Simulation summary

PBEsol gives the (110) facet of β-cobalt (7.3 Å slab) (remark: doubtful) a density of states within about 0.2 eV of the Fermi energy of 2.705 states/eV per atom.
optB86b-vdW predicts that a neutral Ta monovacancy in TaMoS4 in P-6m2 (24 atoms/cell) has a density of states within about 0.4 eV of the Fermi energy of 0.285 states/eV per atom.
PBE predicts that a neutral Mo monovacancy in Chevrel-phase lanthanum molybdenum sulfide (30 atoms/cell) (remark: doubtful: the average over energy may be far from the value at the Fermi level itself, and can even change the other way) has a density of states within about 0.4 eV of the Fermi energy of 0.327 states/eV per atom.
PBE+U predicts that Hf2TiSiO8 in Pm (remark: doubtful: it includes the strain energy of another functional's geometry) has an alloy formation enthalpy from the P21/m parent compounds HfTiO4 and HfSiO4 of 53.07 meV/atom.
PBEsol predicts that neutral Li on the vanadium site in Li2VO2 in C2/m (supercell size: 30 atoms, reference: pure elements) (remark: doubtful: the cell's symmetry or starting geometry may have kept it from a lower structure) has a formation energy of -2.55 eV.
PBE predicts that lacunar spinel GaNb4Se8 (remark: doubtful) has a density of states within about 0.4 eV of the Fermi energy of 0.491 states/eV per atom.
PBEsol gives ScHf5 in P-62m an E_f of -0.01 eV/atom.
HSE03 predicts that a substitutional Br impurity at the S site (next to 1 Pt and 2 Sn) in a sheet of SnPt2S6 (1 out of 18) (remark: doubtful) has a calculated widest DOS gap near the Fermi level E_F of 1.268 eV.